## tetragonal Zn2SeS (P-4m2)
a calculation of effective masses (r²SCAN on HSE06's structure, without spin-orbit coupling) results
hole effective mass in the lightest direction: 0.65 mₑ
mh* along the heaviest direction: 0.76 mₑ
splitting between the top two valence bands at the VBM: 0.00 eV
smallest r2SCAN-calculated vertical energy difference between the electron band and the next band near the CB edge: 1.40 eV
smallest separation ΔE_min to the next band for near-edge hole states: 0.00 eV
abs(Ec↑ − Ec↓): 0.00 eV

## paraelectric hexagonal YGaO3
a calculation of effective masses (r²SCAN on HSE06's structure, without spin-orbit coupling) results
hole effective mass in the lightest direction: 1.20 mₑ
mh* along the heaviest direction: 1.55 mₑ
splitting between the top two valence bands at the VBM: 0.64 eV
smallest vertical gap to the next band up among states near the conduction band edge: 1.00 eV
smallest separation ΔE_min to the next band for near-edge hole states: 0.33 eV

## trigonal YGaTeO6 (P312)
a calculation of effective masses (r²SCAN on HSE06's structure, without spin-orbit coupling) results
hole effective mass in the lightest direction: 4.05 mₑ
mh* along the heaviest direction: 8.77 mₑ
splitting between the top two valence bands at the VBM: 0.30 eV
smallest vertical gap to the next band up among states near the conduction band edge: 2.90 eV
smallest separation ΔE_min to the next band for near-edge hole states: 0.00 eV

## α-hafnium nitride iodide
r²SCAN+D4 results
hole effective mass in the lightest direction: 0.18 mₑ
mh* along the heaviest direction: 1.78 mₑ
splitting between the top two valence bands at the VBM: 0.25 eV
mean conduction-band effective mass parallel to the layers: 0.30 mₑ

## CuPt-ordered InGaP2 (R3m)
a calculation of effective masses (r²SCAN on HSE06's structure, without spin-orbit coupling) results
hole effective mass in the lightest direction: 0.30 mₑ
mh* along the heaviest direction: 1.19 mₑ
splitting between the top two valence bands at the VBM: 0.00 eV
smallest vertical gap to the next band up among states near the conduction band edge: 0.99 eV
smallest separation ΔE_min to the next band for near-edge hole states: 0.00 eV
r2SCAN mean effective mass m* of the heavier carrier type: 0.41 mₑ

## rhombohedral TlAsO3 (R-3)
a calculation of effective masses (r²SCAN on HSE06's structure, without spin-orbit coupling) results
hole effective mass in the lightest direction: 0.38 mₑ
mh* along the heaviest direction: 2.95 mₑ
splitting between the top two valence bands at the VBM: 0.98 eV
smallest vertical gap to the next band up among states near the conduction band edge: 2.08 eV
smallest separation ΔE_min to the next band for near-edge hole states: 0.74 eV